DFT results

| compound | theory | remark | result |
|---|---|---|---|
| amorphous Bi₀.₆₃Nb₀.₂₅Al₀.₁₂O₁.₇₅ | r2SCAN+rVV10 | a learned potential made the glass | average Born dynamical charge of aluminum 2.98 e; average Born dynamical charge of bismuth 4.12 e; average Born dynamical charge of niobium 5.73 e; average Born dynamical charge of oxygen -2.50 e |
| amorphous Ti33Bi31Ta24La12 oxide | r2SCAN+rVV10 | a learned potential made the glass | average Born dynamical charge of bismuth 4.41 e; average Born dynamical charge of lanthanum 4.49 e; average Born dynamical charge of oxygen -2.62 e; average Born dynamical charge of tantalum 6.16 e; average Born dynamical charge of titanium 4.96 e |